Pd at the Σ19 (116)[1-10] symmetric tilt grain boundary in bcc Mo, one solute atom per 0.61 nm²; r2SCAN meta-GGA (remark: this method missed its lab check); segregation energy from a substitutional site in bulk Mo (negative if bound) (most stable site) -1.42 eV